Calculations on (2,4-dimethylpentadienyl)(ethylcyclopentadienyl)ruthenium adsorbed on a full inhibitor layer of acetic acid (bound by AcOH + OH* → C2H3O2* + H2O; 0.7 per nm²) on methylated amorphous SiO2 (a model of SiOCH), with 2.8 Si-CH3 and 1.4 OH per nm² (1.45 nm² cell, gas at 10 Pa) with transition-state theory on HSE06-D3(BJ)//r²SCAN+rVV10 (remark: not checked against measurements; one patch of a glass that a learned potential made; the slab may have a lower form; with estimated vibrations) yield a log10 of the equilibrium site occupancy (fraction of sites) by the intact molecule at 250 °C, neglecting reactions of -8.3.
Calculations on H2 adsorbed on a-Al2O3 with 7.2 OH groups per nm² after chemisorption of Ru(PhEt)(Et-chd) at a surface O-H site to form O-Ru(PhEt)(Et-chd·H)* (in-plane cell area 1.11 nm², pressure of the gas 10 Pa) with transition-state theory on rev-vdW-DF2//r²SCAN+rVV10 (remark: not checked against measurements; one patch of a glass that a learned potential made; the slab has a lower form) yield a log10 of the equilibrium site occupancy (fraction of sites) by the intact molecule at 250 °C, neglecting reactions of -7.4.
Calculations on HfI4 adsorbed on a full inhibitor layer of 3-hexyne (bound by hexyne → C6H9* + ½ H2; 2.7 per nm²), less one molecule per cell, on clean (111) surface of copper (in-plane cell area 1.48 nm², pressure of the gas 10 Pa) with transition-state theory on optB88-vdW//r²SCAN+rVV10 (remark: not checked against measurements; the inhibitors move aside, over an unknown barrier; with estimated vibrations) yield a log10 of the equilibrium site occupancy (fraction of sites) by the intact molecule at 250 °C, neglecting reactions of 0.0.
Calculations on TiI4 adsorbed on a-Si3N4 with 4.3 NH2/nm² and 4.3 NH/nm² (in-plane cell area 1.16 nm², pressure of the gas 10 Pa) with transition-state theory on HSE06-D3(BJ)//r²SCAN+rVV10 (remark: not checked against measurements; one patch of a glass that a learned potential made; the slab has a lower form) yield a log10 of the equilibrium site occupancy (fraction of sites) by the intact molecule at 250 °C, neglecting reactions of 0.0.
With transition-state theory on HSE06-D3(BJ)//r²SCAN+rVV10, we obtain for hexamethyldisilazane adsorbed on a-HfO2 with an OH site density of 6.7 sites/nm² (in-plane cell area 1.19 nm², pressure of the gas 10 Pa) (remark: not checked against measurements; one patch of a glass that a learned potential made) a log10 of the equilibrium site occupancy (fraction of sites) by the intact molecule at 250 °C, neglecting reactions of -2.9.
With transition-state theory on optB88-vdW//r²SCAN+rVV10, we obtain for Mo(CO)6 adsorbed on a full inhibitor layer of butylphosphonic acid (bound by BuPO3H2 → PC4H10O3* + ½ H2; 5.4 per nm²) on clean (110) surface of tungsten (in-plane cell area 1.48 nm², pressure of the gas 10 Pa) (remark: not checked against measurements; with estimated vibrations) a log10 of the equilibrium site occupancy (fraction of sites) by the intact molecule at 250 °C, neglecting reactions of -6.8.
With transition-state theory on rev-vdW-DF2//r²SCAN+rVV10, we obtain for (1-ethyl-1,4-cyclohexadiene)(ethylbenzene)ruthenium adsorbed on a full inhibitor layer of ethanol (bound by EtOH → C2H5O* + ½ H2; 6.7 per nm²) on bare TiN(100) (1.78 nm² cell, gas at 10 Pa) (remark: not checked against measurements; its electronic state is in doubt; with estimated vibrations) a log10 of the equilibrium site occupancy (fraction of sites) by the intact molecule at 250 °C, neglecting reactions of -10.9.
Calculations on BCl3 adsorbed on p(2×2) asymmetric-dimer structure of clean Si(100) (in-plane cell area 1.18 nm², pressure of the gas 10 Pa) with transition-state theory on HSE06-D3(BJ)//r²SCAN+rVV10 (remark: not checked against measurements) yield a log10 of the equilibrium site occupancy (fraction of sites) by the intact molecule at 250 °C, neglecting reactions of -1.8.
With transition-state theory on r²SCAN+rVV10, we obtain for bis(ethylcyclopentadienyl)ruthenium adsorbed on a full inhibitor layer of butylphosphonic acid (bound by BuPO3H2 + OH* → PC4H10O3* + H2O; 4.7 per nm²) on a-Ta2O5 with an OH site density of 4.7 sites/nm² (in-plane cell area 1.27 nm², pressure of the gas 10 Pa) (remark: not checked against measurements; one patch of a glass that a learned potential made; the slab has a lower form; with estimated vibrations) a log10 of the equilibrium site occupancy (fraction of sites) by the intact molecule at 250 °C, neglecting reactions of -8.2.
Calculations on tricarbonyl(trimethylenemethane)ruthenium adsorbed on a full inhibitor layer of butylphosphonic acid (bound by BuPO3H2 + OH* → PC4H10O3* + H2O; 5.6 per nm²), less one molecule per cell, on model native oxide of Cu: Cu2O(100), bridging OH coverage 5.6 per nm² (in-plane cell area 1.43 nm², pressure of the gas 10 Pa) with transition-state theory on r²SCAN+rVV10 (remark: not checked against measurements; the reference layer relaxed to a lower form; with estimated vibrations) yield a log10 of the equilibrium site occupancy (fraction of sites) by the intact molecule at 250 °C, neglecting reactions of -8.4.
Calculations on bis(2,4-dimethylpentadienyl)ruthenium adsorbed on a full inhibitor layer of acetic acid (bound by AcOH → C2H3O2* + ½ H2; 7.6 per nm²) on bare Ru(0001) (1.57 nm² cell, gas at 10 Pa) with transition-state theory on r²SCAN+rVV10 (remark: not checked against measurements; with estimated vibrations) yield a log10 of the equilibrium site occupancy (fraction of sites) by the intact molecule at 250 °C, neglecting reactions of -10.8.
Calculations on MoO2Cl2 adsorbed on a full inhibitor layer of CF3COOH (bound by CF3COOH → C2OF3* + O* + ½ H2; 3.9 per nm²) on bare Mo(110) (1.54 nm² cell, gas at 10 Pa) with transition-state theory on rev-vdW-DF2//r²SCAN+rVV10 (remark: not checked against measurements; with estimated vibrations) yield a log10 of the equilibrium site occupancy (fraction of sites) by the intact molecule at 400 °C, neglecting reactions of -4.1.
With transition-state theory on rev-vdW-DF2//r²SCAN+rVV10, we obtain for tetrakis(dimethylamido)hafnium adsorbed on clean (111) surface of platinum (in-plane cell area 1.07 nm², pressure of the gas 10 Pa) (remark: this method missed its lab check on desorption; its electronic state is in doubt) a log10 of the equilibrium site occupancy (fraction of sites) by the intact molecule at 250 °C, neglecting reactions of 0.0.
Calculations on H2 adsorbed on a full inhibitor layer of butanethiol (bound by BuSH + OH* → C4H9S* + H2O; 3.0 per nm²) on hydroxylated monoclinic ZrO2 (-111) surface with a bridging OH density of 4.5 nm⁻² (in-plane cell area 1.33 nm², pressure of the gas 10 Pa) with transition-state theory on rev-vdW-DF2//r²SCAN+rVV10 (remark: r2SCAN+rVV10 missed its lab check on layers' densities and losses; the reference surface relaxed to a lower form) yield a log10 of the equilibrium site occupancy (fraction of sites) by the intact molecule at 250 °C, neglecting reactions of -9.7.
With transition-state theory on HSE06-D3(BJ)//r²SCAN+rVV10, we obtain for tetrakis(dimethylamido)molybdenum adsorbed on AlN(0001) with θ(NH2) = 0.75 and θ(NH3) = 0.25 per top-layer Al atom (in-plane cell area 1.00 nm², pressure of the gas 10 Pa) (remark: not checked against measurements; the polar slab has an unscreened field) a log10 of the equilibrium site occupancy (fraction of sites) by the intact molecule at 250 °C, neglecting reactions of -7.5.
With transition-state theory on rev-vdW-DF2//r²SCAN+rVV10, we obtain for tricarbonyl(trimethylenemethane)ruthenium adsorbed on a full inhibitor layer of trimethoxy(propyl)silane (bound by Si(nPr)(OMe)3 + H* → SiC5H13O2* + CH4O; 2.0 per nm²) on a-TiO2 with an OH site density of 4.1 sites/nm² (in-plane cell area 1.46 nm², pressure of the gas 10 Pa) (remark: not checked against measurements; one patch of a glass that a learned potential made; with estimated vibrations) a log10 of the equilibrium site occupancy (fraction of sites) by the intact molecule at 250 °C, neglecting reactions of -8.8.